* clean (0001) face of Al2O3 in the alpha phase, C atom (bonded to H and 2 C; one of 4 alike) of intact adsorbed benzotriazole, coverage 0.73 per nm²: r²SCAN ΔSCF on r²SCAN+rVV10 geometries (remark: not checked against measurements) initial-state part of the C 1s shift (relative to C bonded to H and 2 C in gaseous benzotriazole, 1.38 and 1.41 Å from its heavy neighbours) 0.32 eV
* clean CoSi2(111) with the surface stacking sequence Si/Co/Si, C atom (bonded to 3 H and C) of intact adsorbed EtSH, coverage 0.91 per nm²: r²SCAN ΔSCF on r²SCAN+rVV10 geometries (remark: not checked against measurements) initial-state part of the C 1s shift (relative to C bonded to 3 H and C in gaseous EtSH, after adding the adsorbate-free surface's work function) 1.34 eV
* Ru(0001)-(2×2) with 0.25 ML of O in hcp sites, C atom (bonded to N and 3 C) of intact adsorbed tBuNH2, coverage 0.99 per nm²: r²SCAN ΔSCF on r²SCAN+rVV10 geometries (remark: not checked against measurements) initial-state part of the C 1s shift (relative to C bonded to N and 3 C in gaseous tBuNH2, after adding the adsorbate-free surface's work function) 1.62 eV
* dehydrated amorphous SiO2 with strained, exposed Si sites and 1.4 free OH/nm², C atom (bonded to 3 F and C) of intact adsorbed CF3COOH, coverage 0.69 per nm²: r²SCAN ΔSCF on r²SCAN+rVV10 geometries (remark: not checked against measurements; one small patch, and a learned potential made the glass; the surface is metastable, as it has a lower form; at best metastable, as a reacted form is lower) initial-state part of the C 1s shift (relative to C bonded to 3 F and C in gaseous CF3COOH) 1.47 eV
* O/TiN(111) (1 ML in bulk-continuation N sites, 1/3 of the O present as OH), C atom (in C4H12N, which has no bond to the surface; bonded to 2 H and 2 C; one of 2 alike) of reacted BuNH2 (turned into C4H12N (with H from the slab, with no bond to the surface)), coverage 1.08 per nm²: r²SCAN ΔSCF on r²SCAN+rVV10 geometries (remark: not checked against measurements; an idealized termination; other products may be lower) initial-state part of the C 1s shift (relative to C bonded to 2 H and 2 C in gaseous BuNH2, 1.52 and 1.52 Å from its heavy neighbours, after adding the adsorbate-free surface's work function) 0.93 eV
* bare Mo(110), C atom (in C8H24N4Ta; bonded to 3 H and N; one of 8 alike) of reacted Ta(NMe2)5 (split into C8H24N4Ta (on Mo) and C2H6N (on Mo)), coverage 0.89 per nm²: r²SCAN ΔSCF on r²SCAN+rVV10 geometries (remark: not checked against measurements; other products may be lower) initial-state part of the C 1s shift (relative to C bonded to 3 H and N in gaseous Ta(NMe2)5, after adding the adsorbate-free surface's work function) 1.33 eV
* HfO2 (amorphous, 6.7 surface OH per nm²), C atom (in CO2; bonded to 2 O, and to O of the surface) of reacted CO2 (turned into CHO3 (with OH from the slab, on Hf)), coverage 0.84 per nm²: r²SCAN ΔSCF on r²SCAN+rVV10 geometries (remark: not checked against measurements; one small patch, and a learned potential made the glass; other products may be lower) initial-state part of the C 1s shift (relative to C bonded to 2 O in gaseous CO2) -0.94 eV
* bare InP(110) surface, C atom (bonded to H and 2 C) of intact adsorbed acetylacetone (enol), coverage 0.68 per nm²: r²SCAN ΔSCF on r²SCAN+rVV10 geometries (remark: not checked against measurements) initial-state part of the C 1s shift (relative to C bonded to H and 2 C in gaseous Hacac) 1.36 eV
* SiO2 on the polar faces of 4H-SiC (model 2), C atom (bonded to 4 Si at 1.74 to 1.84 Å; 2.2 Å from the defect's centre; 1.8 Å into the 4H-SiC from the interface at the Si face (0001) of 4H-SiC) at a C dangling bond (backed by three Si, a C adatom over a second-layer C) (charge 0; spin moment 1 μB; 0.4 Å into the amorphous SiO2 from the interface at the Si face (0001) of 4H-SiC) in a stack: PBEsol ΔSCF on HSE06 geometries (remark: atoms' shifts narrowly missed their lab check; one small model of the interface) initial-state part of the C 1s shift (relative to the same atom without the defect) 0.43 eV, final-state (screening) part of the C 1s shift (relative to the same atom without the defect) -0.12 eV
* bare Ge(100) in the p(2×2) buckled-dimer reconstruction, C atom (bonded to 3 H and C) of intact adsorbed acetic acid, coverage 0.78 per nm²: r²SCAN ΔSCF on r²SCAN+rVV10 geometries (remark: not checked against measurements) initial-state part of the C 1s shift (relative to C bonded to 3 H and C in gaseous AcOH) 1.19 eV
* chlorine-passivated Si(100)-2×1 surface with a single Cl on every dimer atom, C atom (bonded to H, C and N; one of 2 alike) of intact adsorbed imidazole, coverage 0.85 per nm²: r²SCAN ΔSCF on r²SCAN+rVV10 geometries (remark: not checked against measurements; a bond of the surface opens) initial-state part of the C 1s shift (relative to C bonded to H, C and N in gaseous imidazole, 1.37 and 1.37 Å from its heavy neighbours) 2.84 eV
* W(110) (clean surface), C atom (bonded to 3 C and Ru; one of 2 alike) of intact adsorbed tricarbonyl(2,3-dimethylbutadiene)ruthenium, coverage 0.88 per nm²: r²SCAN ΔSCF on r²SCAN+rVV10 geometries (remark: not checked against measurements; at best metastable, as a reacted form is lower) initial-state part of the C 1s shift (relative to C bonded to 3 C and Ru in gaseous Ru(dmbd)(CO)3, after adding the adsorbate-free surface's work function) 0.78 eV